DFT results

Y3PdAg2 in P4/mmm, (110) surface, 7.5 Å film / PBEsol / N(E) within ~0.2 eV of E_F: 0.856 states/eV per atom
Sr2Fe2OSe2F2 in I4/mmm, (100) surface, 8.0 Å film / HSE06 (remark: doubtful: the run may have ended in a false, metastable or unconverged electronic or spin state) / N(E) within ~0.2 eV of E_F: 0.107 states/eV per atom / DOS spin polarization near E_F: 49.13 % / maximum local spin moment: 3.380 μB
Sc3Ir2Ga4 in #12, (110) surface plane, 7.8-Å-thick slab / r²SCAN+SOC / N(E) within ~0.2 eV of E_F: 0.621 states/eV per atom
Heusler NbNi2Ga in #225 / WC / N(E) within ~0.2 eV of E_F: 0.617 states/eV per atom / average band velocity magnitude at E_F: 3.268 10⁵ m/s
Sc5RuPd4 in #123, (110) surface plane, 9.1-Å-thick slab / HSE06 (remark: doubtful) / N(E) within ~0.2 eV of E_F: 0.461 states/eV per atom
Y4CuZn2Ga in R-3m / r2SCAN / N(E) within ~0.2 eV of E_F: 0.775 states/eV per atom
HfV6Sn6 in #191, (10-11) surface plane, 8.3-Å-thick slab / r²SCAN+rVV10+SOC / N(E) within ~0.2 eV of E_F: 0.630 states/eV per atom
SrRhZnIn in #160, (11-20) surface plane, 6.6-Å-thick slab / optPBE-vdW / N(E) within ~0.2 eV of E_F: 0.617 states/eV per atom
Fe4CoSi, (101) film, about 11 Å thick (on the ordered crystal's own axes), with Mn for the outermost Fe / HSE06 / N(E) within ~0.2 eV of E_F: 0.206 states/eV per atom / DOS spin polarization near E_F: 0.98 % / maximum local spin moment: 4.102 μB
Ca5Ag in #123, (110) surface plane, 10.6-Å-thick slab / r²SCAN+SOC (remark: doubtful) / N(E) within ~0.2 eV of E_F: 1.094 states/eV per atom
Fr2BiF6 in #164, (10-10) surface plane, 11.4-Å-thick slab / r²SCAN+SOC (remark: doubtful: the average over energy may be far from the value at the Fermi level itself, and can even change the other way) / N(E) within ~0.2 eV of E_F: 0.576 states/eV per atom
Mg6AuGa in #139, (100) surface plane, 4.9-Å-thick slab / AM05 (remark: doubtful) / N(E) within ~0.2 eV of E_F: 0.421 states/eV per atom
RhPt in #141, (110) surface plane, 9.5-Å-thick slab / vdW-DF-cx / N(E) within ~0.2 eV of E_F: 1.770 states/eV per atom
Fe2CoNi3 in Cmmm / r²SCAN+rVV10 / N(E) within ~0.2 eV of E_F: 0.505 states/eV per atom / DOS spin polarization near E_F: -48.18 % / maximum local spin moment: 3.054 μB
ZrTiTe3 in #11, (010) surface plane, 7.6-Å-thick slab / PBEsol / N(E) within ~0.2 eV of E_F: 0.608 states/eV per atom
MgZnGa in #187, (11-20) surface plane, 10.8-Å-thick slab / HSE06 / N(E) within ~0.2 eV of E_F: 0.381 states/eV per atom